{"formula": "InGe2As", "sg": "Pmm2", "case": "(010) surface", "xc": "r2SCAN+rVV10", "specific surface energy [J/m2]": 0.69}
{"formula": "Tc8V6Nb17O16", "sg": "P4mm", "xc": "DFT-r2SCAN", "incompressibility [GPa]": 258}
{"formula": "TaRbS2", "sg": "P63/mmc", "xc": "r2SCAN+rVV10", "calculated band-gap energy [eV]": 0.88}
{"formula": "NiCuSr2O4", "sg": "Amm2", "xc": "r2SCAN+U", "ΔEf [eV per atom]": -2.01}